Computed values

Crystal & Symmetry & Case & Functional & Remark & Result & lab value \\
\hline
SiC (carborundum) & R-3m & (11-20) slab, thickness t = 7.7 Å & DFT-LDA & - & surface formation energy 2.79 J m⁻² & SiC (hexagonal, P63mc): mean surface energy 3 J/m² \\
CuNiRh4S8 & F-43m & - & PET-OMat-S (machine-learned potential) & - & formation energy from the elements -0.46 eV per atom & - \\
NaLiCoAlO4 & Cm & - & DFT (PBEsol) & doubtful & conduction-band effective mass 1.73 m0 & - \\
HfWC (11-20) surface & P3m1 & thickness t = 7.7 Å & PET-OMat-S (machine-learned potential) & - & surface formation energy 2.77 J m⁻² & - \\
Ru5Rh & C2/m & (100) surface, 13.1 Å film & DFT (PBEsol) & - & workfunction 5.27 eV & - \\
In4Ga3As7 & Cm & neutral missing indium atom (v_In) (site 3 of 4), 42-atom supercell, referenced to the pure elements & DFT-LDA & doubtful: it includes the strain energy of another functional's geometry & formation energy E_f 3.14 eV & - \\
NaAgSc2Te4 & P4/mmm & - & PET-MAD-S 1.6 (machine-learned potential) & - & volume 27.0 Å³/atom & - \\
Ge2Si5C & Pmm2 & neutral Si vacancy (site 3 of 3), 32-atom cell, from the pure elements & PBE+D3(BJ) & doubtful: it includes the strain energy of another functional's geometry & formation energy E_f 2.41 eV & - \\
MgHgSeTe & R3m & neutral magnesium antisite on the tellurium site (Mg_Te), 28-atom host supercell & r2SCAN meta-GGA & - & average outward movement of the atoms coordinating the defect site -0.186 Å; maximum change in position of a host atom 1.725 Å & - \\
HfSnS4 (110) surface & Imma & thickness t = 5.2 Å & HSE06@PBE & - & ionization energy 6.68 eV & - \\
AuIn2 & Fm-3m & - & r2SCAN meta-GGA & - & formation energy from the elements -0.31 eV per atom & formation enthalpy -18 kcal/mol (298.15 K) \\
Sn3Si5 & P-43m & - & DFT (PBEsol) & - & calculated energy gap 0.46 eV & - \\
In2AlAs2Sb & Imm2 & - & PBE+D3 & doubtful: it includes the strain energy of another functional's geometry & formation energy from the elements -0.24 eV per atom & - \\
α-gallium mononitride & - & - & DFT (PBE) & - & a-axis length 3.221 Å; cell length c 5.248 Å & a = 3.189, c = 5.182 Å (hexagonal, 300 K) \\
4H-gold (0001) surface & P6_3/mmc & thickness t = 12.0 Å & RPBE & - & electronic density of states near the Fermi level (within about 0.2 eV) 0.316 states/eV per atom & - \\
Pb4SeS3 & - & two-dimensional crystal & HSE06 hybrid DFT & doubtful & ionization energy 7.28 eV & - \\
PtAu2Cu9 & P-3m1 & (0001) surface, 12.8 Å film & DFT (PBEsol) & - & workfunction 5.11 eV & - \\
Ga3AlN2P2 & Cmm2 & - & DFT-LDA & - & formation energy from the elements -0.50 eV per atom & - \\
Ba2NbRuO6 & Fm-3m & - & r2SCAN meta-GGA & - & calculated energy gap 0.00 eV & - \\
Ga4AlAs5 & Cm & - & SevenNet-0+D3(BJ) (machine-learned potential) & - & volume 22.9 Å³/atom & - \\
HfWN2 (11-20) surface & P-6m2 & thickness t = 8.8 Å & DFT (PBEsol) & - & surface formation energy 2.65 J m⁻² & - \\
ZrTiSi4 & F222 & neutral boron interstitial (B_i), 36-atom host supercell & DFT (PBEsol) & - & maximum change in position of a host atom 0.360 Å & - \\
TaSSe & R3m & two-dimensional crystal, layer count 2 & DFT-LDA & doubtful & workfunction 6.06 eV & - \\
Si2GeSn & P3m1 & neutral missing tin atom (v_Sn), 36-atom supercell, referenced to the pure elements & DFT (PBE) & - & formation energy E_f 2.53 eV & - \\
GaAlP2 & P-4m2 & (100) surface, 17.5 Å film & DFT (PBE) & - & ionization energy 5.50 eV & - \\
HfSnSe4 & P-3m1 & - & DFT (PBE) & - & calculated max. energy gap near E_F 0.284 eV; calculated HOMO-LUMO gap 0.284 eV & - \\
Sc4CdPb (11-20) surface & P-6m2 & thickness t = 5.0 Å & DFT (PBEsol) & - & average nearest-neighbour interatomic distance 3.000 Å; film thickness measured between the outermost atomic centers 3.054 Å; shortest interatomic distance 2.945 Å & - \\
TaNbCTe & Imm2 & - & vdW-DF-cx & doubtful: it includes the strain energy of another functional's geometry & formation energy from the elements 0.00 eV per atom & - \\
CoFe (110) surface & Pm-3m & thickness t = 5.9 Å & DFT (PBE) & - & electronic density of states near the Fermi level (within about 0.2 eV) 0.707 states/eV per atom; spin polarization near E_F -60.30 %; max. atomic spin moment m_s 2.843 μ_B & - \\
RuCoZnGe & F-43m & - & MACE-MPA-0 (machine-learned potential) & without LO-TO splitting & maximum zone-center phonon frequency (no LO-TO splitting) 205 cm-1 & - \\
hexagonal CsMgCl3 & P63/mmc & - & PBE+D3(BJ) & - & formation energy from the elements -2.11 eV per atom & - \\
InGa2N3 & P3m1 & germanium substitutional on indium (Ge_In) (site 2 of 2), 1 of 6 replaced & DFT-LDA & doubtful: it includes the strain energy of another functional's geometry & ΔE_sub -0.38 eV & - \\